compound	case	method	remark	log10 of the uptake rate on Mo(110) over that on Si3N4 (250 °C)	log10 of the uptake rate on Mo(110) over that on Si3N4 (400 °C)
bare Mo(110) vs. amorphous Si3N4 (4.3 nm⁻² NH2, 4.3 nm⁻² NH)	initial uptake of MoCl5 after the inhibitor imidazole (100 Pa; a layer with a one-molecule gap in each cell wherever it stays), p_precursor = 10 Pa	transition-state theory on rev-vdW-DF2//r2SCAN+rVV10 (no better than guessing on published processes)	this method missed its lab check on sticking probabilities; first steps on ideal surfaces, not a film's selectivity; one patch of a glass that a learned potential made; the slab has a lower form; this approach missed its lab check on selectivity; uptake on Mo(110) may be too high; uptake on Si3N4 is rough	0.0	0.5